{"formula": "(CH3)2NNH2 adsorbed on the (110) face of molybdenum with an existing adlayer of 2.3 acac/nm²", "case": "1.75 nm² cell, acac: acetylacetonate", "xc": "rev-vdW-DF2", "remark": "the layer has a lower arrangement that the search missed", "smallest bond length between N of the adsorbate and Mo of the surface [Å]": 2.29, "longest C–N bond in the adsorbed species [Å]": 1.48, "d(N–N) in the adsorbate [Å]": 1.48}